| crystal | symmetry | case | method | remark | result | expt. |
|---|---|---|---|---|---|---|
| MoS4W | - | freestanding sheet, -1% in-plane biaxial strain | DFT-PBE | - | conduction-band effective mass 0.45 m₀ | - |
| tetragonal CrMoO6Sr2 | P4/mmm | +2% isotropic strain within the (001) plane | DFT (LDA) | not the ground state | mean atomic volume 12 A^3/atom | - |
| rhombohedral HfO6Pb2Ti | R3m | - | GLLB-SC | - | hole effective mass (harmonic mean over directions) 0.728 m₀ | - |
| monoclinic CdMgO8Si2Zn2 | C2 | -1.5% isotropic strain within the (010) plane | SCAN | - | conduction-band effective mass 0.36 m₀ | - |
| orthorhombic BaGeHgSe4 | Ama2 | strained +3.6% in shear between [001] and [010] | DFT-PBEsol | - | theoretical energy gap 1.3 eV | unstrained BaGeHgSe4 (orthorhombic, Ama2): band gap 2.49 eV |
| rhombohedral Co2Fe | R3m | -3% isotropic strain within the (10-10) plane | EAM (force field) | doubtful | mean atomic volume 11 A^3/atom | - |
| hexagonal Co9Mg5P7 | P-6 | -1% strain applied along the [0001] axis | PET-OMat-S (machine-learned potential) | - | strain-induced change in total energy 0.554 meV/atom; uniaxial tensile stress (negative in compression) -1.357 GPa | - |
| tetragonal Co2InZr2 | P4/mbm | - | DFT-PBE | - | ΔE_f -0.4 eV/atom | - |